DFT-r2SCAN gives LaIr4Ga6 (P-6m2) an average Bader volume of La of 20.5 Å3, an average Bader volume of Ir of 21.6 Å3 and an average Bader volume of Ga of 12.9 Å3. r2SCAN+rVV10 shifted to the HSE06 gap predicts that C10H18Cl4CuN4 (P-1, triclinic) has a refractive index n (λ → ∞) of 1.68, an electronic contribution to the dielectric constant of 2.82, a refractive index at 589 nm of 1.72, a birefringence Δn at long wavelengths of 0.113, a Δn(589 nm) of 0.128 and a photon energy hν at the 1 per micron onset of direct absorption of 2.72 eV. DFT-r2SCAN gives Sr3Mg2Ag7 (R-3m) a worst-axis resistivity scaling figure of merit ρ0 × λ of 22.6 ×10⁻¹⁶ Ω m². DFT-r2SCAN gives La5Ni2Bi (I4/mcm, tetragonal) a worst-axis resistivity scaling figure of merit ρ0 × λ of 35.2 ×10⁻¹⁶ Ω m² and a degree of spin polarization of the current of 2 %. DFT-r2SCAN predicts that Fe5Al4 (I4/mmm, tetragonal) has a Fe 3d orbital occupancy per atom of 6.8, a band center ε_3d − EF of occupied Fe states of -2.78 eV, an Al 3p orbital occupancy per atom of 2.4 and a band center ε_3p − EF of occupied Al states of -4.20 eV. GW (G0W0 from r2SCAN) gives ordered Cd0.5Zn0.5Te (R3m, rhombohedral) a calculated bandgap of 1.94 eV. r2SCAN+rVV10 shifted to the HSE06 gap predicts that TlPuI4 (C2/m) has a refractive index n for 589 nm light polarised nearly normal to the b–c plane of 2.12, a refractive index for 589 nm light polarised at an angle of 6° to the b-axis of 2.17 and a refractive index (589 nm, 4° from c) of 2.23. r2SCAN+rVV10 gives FeGeOTe (Pbcm) a NN Ge–O separation of 1.99 Å, a NN Fe–O separation of 2.04 Å and a NN Ge–Te separation of 2.79 Å. r2SCAN+rVV10 gives ordered Mg0.6Hg0.4Se (I-4m2, tetragonal) a stiffness matrix element C11 of 77.2 GPa, a stiffness matrix element C12 of 32.4 GPa, a stiffness matrix element C13 of 46.1 GPa, a stiffness matrix element C33 of 60.4 GPa, a stiffness matrix element C44 of 22.5 GPa and a stiffness matrix element C66 of 8.8 GPa. r2SCAN+U gives beta-MnO2 (P42/mnm) a stiffness matrix element C11 of 308 GPa, a stiffness matrix element C12 of 254 GPa, a stiffness matrix element C13 of 158 GPa, a stiffness matrix element C33 of 509 GPa, a stiffness matrix element C44 of 162 GPa and a stiffness matrix element C66 of 257 GPa. DFT-r2SCAN predicts that SrPbHg2F8 (I-4m2, tetragonal) has an average electron effective mass of 2.20 m_e. DFT-r2SCAN predicts that KThCu2P2 (P-3m1) has a visible transmittance T_vis at a film thickness of 10 nm of 45 %, a spectral width of the indefinite-permittivity range of 0.35 eV and a mean ε2 over 800–2500 nm (interband only, no Drude term) of 4.1.